At the HSE level, BiO₃Sc (R-3, rhombohedral) shows a calculated min. direct gap of 3.17 eV.